At the r2SCAN level, a (0 1 0) slab of Y2PdGa2 intermetallic (C2/m) (6.4 Å film) shows a work function φ of 3.78 eV.
According to AM05, a (1 1 0) slab of Y2Sc3 intermetallic (I4/mmm) (7.1 Å film) has a work function φ of 2.18 eV.
According to r²SCAN+SOC, a (1 0 0) slab of ThAsS (P4/nmm) (4.0 Å film) has a work function φ of 4.82 eV.
At the HSE06 level, a (0 0 1) slab of RhAs2 (rhodium arsenide) (P2_1/c) (5.6 Å film) (remark: doubtful) shows a work function φ of 4.80 eV.